We ran r²SCAN+rVV10 on a Si atom (bonded to 4 Cl) of gaseous silicon tetrachloride (SiCl4) (isolated molecule) and found that its bonded Si–Cl distance is 2.02 Å.

We ran r²SCAN+rVV10 on a surface Si atom (bonded to Cl and 3 Si; 1.9 Å below the adsorbate-free surface's top heavy atom) beside reacted Zr(NMe2)4 (split into C6H18ClN3Zr (with Cl from the slab, with no bond to the surface) and C2H6N (on Si)) on Si(100)-(2×1) with two Cl atoms per dimer, one at each end (coverage 0.85 per nm²) (remark: other products may be lower) and found that its bonded Si–Cl distance is 2.07 Å, its d_min(Si–Si) is 2.34 Å and its longest Si-Si bond distance is 2.44 Å.

We ran r²SCAN+rVV10 on a Si atom (in Cl2Si; bonded to 2 Cl, and to Co of the surface) of reacted SiCl4 (split into Cl2Si (on Co) and 2 × Cl (on Co and Si)) on CoSi₂(111) without adsorbates, its outer trilayer consisting of one Co plane between two Si planes (coverage 0.91 per nm²) (remark: other products may be lower) and found that its bonded Si–Cl distance is 2.05 Å, its adsorbate–surface Si–Co bond length is 2.12 Å and its height above the topmost non-hydrogen atom of the adsorbate-free surface is 1.7 Å.